1. CdZnPbSe₄ (space group I-4): PET-OMat-S (machine-learned potential) minimum optical phonon frequency ω_min at the Γ point (imaginary modes negative) 53.07 cm^-1
2. Rb₆GaBAs₄ (space group C2): PET-MAD-S 1.6+D3(BJ) (machine-learned potential) minimum optical phonon frequency ω_min at the Γ point (imaginary modes negative) 30.06 cm^-1
3. Cu₅Ag₄ (space group I4/m): EAM (force field) minimum optical phonon frequency ω_min at the Γ point (imaginary modes negative) -36.25 cm^-1
4. Lu2ScAlO6 (space group C2/m), +1.5% uniaxial strain along [010]: DFT (PBEsol) minimum optical phonon frequency ω_min at the Γ point (imaginary modes negative) -63.01 cm^-1, ε_∞ (isotropic average) 4.527, long-wavelength index of refraction (isotropic average) 2.128